First-principles data

Within r2SCAN+rVV10, AlCuYCa (#216) is found to have a near-Fermi-level density of states (DOS, window half-width ≈ 0.2 eV) of 0.542 states/eV per atom and a ⟨vF⟩ of 5.260 10⁵ m/s.
delafossite PdRhO2 (under uniaxial strain of -3% in the [11-20] direction, other dimensions fixed) was studied in OFR2, where its near-Fermi-level density of states (DOS, window half-width ≈ 0.2 eV) equals 0.147 states/eV per atom, its strain energy per atom equals 8.418 meV atom⁻¹ and its uniaxial stress (tension positive) equals -7.555 GPa.
Pt2ScYMg (#119) (+1% (001) biaxial strain) was studied in PBEsol, where its near-Fermi-level density of states (DOS, window half-width ≈ 0.2 eV) equals 0.714 states/eV per atom, its strain energy per atom equals 1.689 meV atom⁻¹ and its avg. in-plane stress (+ = tension) equals 1.245 GPa.
RuLa (#194) was studied in r2SCAN (remark: doubtful), where its near-Fermi-level density of states (DOS, window half-width ≈ 0.2 eV) equals 0.483 states/eV per atom.
ZnVN2 (R-3m) (on the lattice of MgVN2) was studied in r2SCAN, where its near-Fermi-level density of states (DOS, window half-width ≈ 0.2 eV) equals 0.646 states/eV per atom, its ⟨vF⟩ equals 2.720 10⁵ m/s, its free-carrier plasma energy averaged over all directions equals 4.173 eV, its Drude ħω_p (ab-plane component) equals 5.003 eV, its Drude ħω_p (c-axis component) equals 1.479 eV and its ⟨ρλ⟩ (orientational average) equals 8.790 10⁻¹⁶ Ω m².
AgMgSe2O6 (#12) (under uniaxial strain of +2.4% in the [100] direction, other dimensions fixed) was studied in HSE12, where its near-Fermi-level density of states (DOS, window half-width ≈ 0.2 eV) equals 0.141 states/eV per atom, its strain energy per atom equals 1.097 meV atom⁻¹ and its uniaxial stress (tension positive) equals 0.989 GPa.
corundum V2O3 (-1% (10-10) biaxial strain) was studied in vdW-DF-cx, where its near-Fermi-level density of states (DOS, window half-width ≈ 0.2 eV) equals 0.330 states/eV per atom, its spin polarization around the Fermi energy equals 30.20 % and its max. atomic spin moment ms equals 0.973 Bohr magnetons. Experimentally, unstrained V2O3 (R-3c) has an ordered moment of 1.2 μB (for V).
NiRhP (#189) was studied in r2SCAN, where its near-Fermi-level density of states (DOS, window half-width ≈ 0.2 eV) equals 0.431 states/eV per atom.
W2HfC2 (#71) (using the TiW2C2 cell parameters) was studied in HSE06, where its near-Fermi-level density of states (DOS, window half-width ≈ 0.2 eV) equals 0.311 states/eV per atom.
In3CdBa (#119) was studied in r2SCAN+SOC, where its near-Fermi-level density of states (DOS, window half-width ≈ 0.2 eV) equals 0.308 states/eV per atom.
Within HSE06, Zn5Si (#189) is found to have a near-Fermi-level density of states (DOS, window half-width ≈ 0.2 eV) of 0.255 states/eV per atom.
Zr3Zn (#187) was studied in PBEsol, where its near-Fermi-level density of states (DOS, window half-width ≈ 0.2 eV) equals 0.916 states/eV per atom, its ⟨vF⟩ equals 3.360 10⁵ m/s, its free-carrier plasma energy averaged over all directions equals 4.170 eV, its Drude ħω_p (ab-plane component) equals 4.540 eV, its Drude ħω_p (c-axis component) equals 3.310 eV and its ⟨ρλ⟩ (orientational average) equals 12.91 10⁻¹⁶ Ω m².
Sn2Si3 (#44) was studied in LDA, where its near-Fermi-level density of states (DOS, window half-width ≈ 0.2 eV) equals 0.072 states/eV per atom.
Within r2SCAN, CoHf2 (#164) (remark: doubtful) is found to have a near-Fermi-level density of states (DOS, window half-width ≈ 0.2 eV) of 0.746 states/eV per atom.
Ru3CoY2P4 (#21) (+2% (001) biaxial strain) was studied in r2SCAN+SOC, where its near-Fermi-level density of states (DOS, window half-width ≈ 0.2 eV) equals 0.500 states/eV per atom.
Within PBEsol, Zr2ScN3 (#164) is found to have a near-Fermi-level density of states (DOS, window half-width ≈ 0.2 eV) of 0.263 states/eV per atom, a polycrystalline shear modulus in the Voigt-Reuss-Hill approximation of 167.9 GPa, a Young's modulus (Voigt–Reuss–Hill average) of 411.3 GPa, an elastic modulus C12 of 133.6 GPa, an elastic modulus C13 of 150.1 GPa and an elastic modulus C33 of 444.2 GPa.
hexagonal SnFe3 (+0.5% axial strain in the [1-100] direction) was studied in HSE12, where its near-Fermi-level density of states (DOS, window half-width ≈ 0.2 eV) equals 0.267 states/eV per atom, its spin polarization around the Fermi energy equals -18.05 % and its max. atomic spin moment ms equals 3.169 Bohr magnetons. As measured, unstrained SnFe3 (D0_19, P63/mmc) has an ordered moment of 2.27 μB (for Fe, 77 K).
CuGePS (#160) was studied in WC, where its near-Fermi-level density of states (DOS, window half-width ≈ 0.2 eV) equals 0.085 states/eV per atom.
Zn4LaCd (P4/mmm) was studied in PBEsol, where its near-Fermi-level density of states (DOS, window half-width ≈ 0.2 eV) equals 0.412 states/eV per atom, its elastic modulus C11 equals 56.28 GPa, its elastic modulus C12 equals 66.09 GPa, its elastic modulus C13 equals 56.64 GPa, its elastic modulus C33 equals 122.1 GPa and its elastic modulus C44 equals 42.71 GPa.
Within PBEsol, CrTa3 (#71) (using the V3Cr cell parameters) is found to have a near-Fermi-level density of states (DOS, window half-width ≈ 0.2 eV) of 0.713 states/eV per atom and a ⟨vF⟩ of 5.787 10⁵ m/s.
Within AM05, In2Ni3Sb (#191) is found to have a near-Fermi-level density of states (DOS, window half-width ≈ 0.2 eV) of 0.661 states/eV per atom.
Sn2In2STe4 (P-3m1) was studied in HSE06, where its near-Fermi-level density of states (DOS, window half-width ≈ 0.2 eV) equals 0.031 states/eV per atom.
Al2GaAg2 (#164) (using the Pd2GaAl2 cell parameters) was studied in HSE06, where its near-Fermi-level density of states (DOS, window half-width ≈ 0.2 eV) equals 0.241 states/eV per atom.
Within r2SCAN+D3(BJ), Sn3Se4Te2 (#164) (+0.8% axial strain in the [11-20] direction) is found to have a near-Fermi-level density of states (DOS, window half-width ≈ 0.2 eV) of 0.145 states/eV per atom, a strain energy per atom of 0.344 meV atom⁻¹ and a uniaxial stress (tension positive) of 0.522 GPa.